{"formula": "monoclinic ordered Ge0.9Si0.1", "sg": "Cm", "xc": "DFT-LDA", "cell length a [Å]": 6.850, "length of lattice vector b [Å]": 3.977, "lattice constant c [Å]": 16.31, "density ρ [g/cc]": 5.142, "average nearest-neighbour interatomic distance [Å]": 2.419, "average distance between Si and its 4 nearest neighbours [Å]": 2.406}
{"formula": "Zr4PtZn", "sg": "C2/m", "case": "(100) surface, 10.7 Å film", "xc": "DFT-LDA", "specific surface energy [J m-2]": 2.2}
{"formula": "PbSnO2", "sg": "P21/m", "case": "sheet, 1 layer", "xc": "HSE06@PBE", "calculated VBM–CBM gap [eV]": 3.4}
{"formula": "orthorhombic zirconium oxide ZrO2(010) surface", "sg": "Pca2_1", "case": "10.2 Å thick layer", "xc": "GGA-PBE", "average nearest-neighbour interatomic distance [Å]": 2.070, "film thickness t from the outermost nuclear positions [Å]": 9.405, "smallest interatomic separation [Å]": 1.973}
{"formula": "L10 MnGa(110) surface", "case": "9.4 Å thick layer", "xc": "DFT-LDA", "average nearest-neighbour interatomic distance [Å]": 2.531, "film thickness t from the outermost nuclear positions [Å]": 7.751, "smallest interatomic separation [Å]": 2.490}
{"formula": "rhombohedral titanium chromium carbide TiCrC2", "sg": "R-3m", "case": "neutral Ti on the Cr site, supercell of 28 atoms", "xc": "r2SCAN meta-GGA", "density of states within about 0.4 eV of the Fermi energy [states/eV per atom]": 0.481}
{"formula": "rock salt PbSe(110) surface", "case": "4.4 Å thick layer", "xc": "rSCAN", "remark": "doubtful: it includes the strain energy of another functional's geometry", "specific surface energy [J m-2]": 0.2}
{"formula": "monoclinic MnFeCoPd3Ni6", "sg": "Pm", "xc": "GGA-PBEsol", "net magnetic moment μ [μ_B/atom]": 1.1}
{"formula": "GaAl", "sg": "C2/m", "case": "(100) surface, 14.2 Å film", "xc": "DFT-LDA", "remark": "doubtful: it includes the strain energy of another functional's geometry", "specific surface energy [J m-2]": 0.7}
{"formula": "trigonal ordered Cd0.5Zn0.5O", "sg": "P3m1", "case": "neutral Cd on the Zn site (site 2 of 2), 32 atoms per supercell, pure elements as reference", "xc": "GGA-PBEsol", "formation enthalpy [eV]": 0.9}
{"formula": "hexagonal Fe-Co compound FeCo3", "sg": "P-6m2", "xc": "EAM (force field)", "volume [A^3/atom]": 11}
{"formula": "Si", "xc": "revPBE", "G_VRH [GPa]": 62.48, "E_Hill [GPa]": 151.0, "elastic modulus C11 [GPa]": 150.9, "elastic modulus C12 [GPa]": 54.08, "elastic modulus C44 [GPa]": 74.10, "Voigt-Reuss-Hill Poisson ratio ν_VRH": 0.209, "observed": "shear modulus = 65.97 GPa (298 K), Young's modulus = 160 GPa (diamond), C11 = 167.4 GPa (diamond structure, elastic wave velocity), C12 = 63.9 GPa (cubic, single crystal, 298 K), C44 = 80 GPa (cubic, single crystal, 298 K, adiabatic), Poisson's ratio = 0.28 (diamond cubic, 300 K, (100) orientation)"}